Calculated properties

At the HSE06 level, Hg on Si's site in 4H-SiC (P63mc) (4H polytype, charge 0, spin 1, on the hexagonal site of Si, about Cs symmetry, nucleus: Si with 4 C at 1.85 to 1.89 Å, 1.85 Å from the atom with the most spin, mean of 4 alike) (remark: the isotropic part lacks core polarization) shows a smallest-magnitude principal value of the ²⁹Si hyperfine tensor of 9.57 MHz, a ²⁹Si hyperfine parameter A_2 (principal values ordered by magnitude) of 10.0 MHz and a ²⁹Si HF tensor principal value A_ii (largest in magnitude) of 10.4 MHz.
At the HSE06 level, a Ga–Cu defect pair (Ga(Si)–Cu(i)) in alpha-quartz SiO2 (P3_221, #154) (charge +1, spin 1/2, about C1 symmetry, nucleus: Si with 4 O at 1.59 to 1.64 Å, 2.82 Å from the atom with the most spin) (remark: the isotropic part lacks core polarization) shows a smallest-magnitude principal value of the ²⁹Si hyperfine tensor of 1.07 MHz, a ²⁹Si hyperfine parameter A_2 (principal values ordered by magnitude) of 2.19 MHz and a ²⁹Si HF tensor principal value A_ii (largest in magnitude) of 3.32 MHz.
According to HSE06, a Be–Si defect pair (Be(Al)–Si(Al)) in AlN (charge +1, spin 1/2, about Cs symmetry, nucleus: Si with 4 N at 1.77 to 1.78 Å, part of the defect, 4.97 Å from the atom with the most spin) (remark: the isotropic part lacks core polarization) has a smallest-magnitude principal value of the ²⁹Si hyperfine tensor of -0.17 MHz, a ²⁹Si hyperfine parameter A_2 (principal values ordered by magnitude) of -0.23 MHz and a ²⁹Si HF tensor principal value A_ii (largest in magnitude) of -1.25 MHz.
According to HSE06, Ag replacing Si in zincblende SiGe (an ordered alloy, charge +1, spin 1, about Cs symmetry, nucleus: Si with 4 Ge at 2.38 to 2.40 Å, 6.21 Å from the atom with the most spin, mean of 2 alike) (remark: the isotropic part lacks core polarization) has a smallest-magnitude principal value of the ²⁹Si hyperfine tensor of 0.15 MHz, a ²⁹Si hyperfine parameter A_2 (principal values ordered by magnitude) of -0.34 MHz and a ²⁹Si HF tensor principal value A_ii (largest in magnitude) of -6.32 MHz.
According to HSE06, Pd replacing Si in beta-Si3N4 (charge -3, spin 1/2, about C1 symmetry, nucleus: Si with 4 N at 1.65 to 1.77 Å, 3.22 Å from the atom with the most spin) (remark: the isotropic part lacks core polarization) has a smallest-magnitude principal value of the ²⁹Si hyperfine tensor of 5.37 MHz, a ²⁹Si hyperfine parameter A_2 (principal values ordered by magnitude) of 8.03 MHz and a ²⁹Si HF tensor principal value A_ii (largest in magnitude) of 9.11 MHz.
According to HSE06, F on O's site next to a vacancy of O in ZrSiO4 (I41/amd) (charge -2, spin 1/2, about Cs symmetry, nucleus: Si with 4 O at 1.63 to 1.67 Å, 2.8 Å from the atom with the most spin) (remark: the isotropic part lacks core polarization) has a smallest-magnitude principal value of the ²⁹Si hyperfine tensor of 3.01 MHz, a ²⁹Si hyperfine parameter A_2 (principal values ordered by magnitude) of 3.69 MHz and a ²⁹Si HF tensor principal value A_ii (largest in magnitude) of 5.14 MHz.
According to HSE06, the Bi–vacancy pair (Bi(Si)–V(Si)) in Si (charge +1, spin 1, about Cs symmetry, nucleus: Si with 4 Si at 2.36 to 2.37 Å, 3.83 Å from the atom with the most spin, mean of 2 alike) (remark: the ground state is unsure; the isotropic part lacks core polarization) has a smallest-magnitude principal value of the ²⁹Si hyperfine tensor of -8.90 MHz, a ²⁹Si hyperfine parameter A_2 (principal values ordered by magnitude) of -9.25 MHz and a ²⁹Si HF tensor principal value A_ii (largest in magnitude) of -15.5 MHz.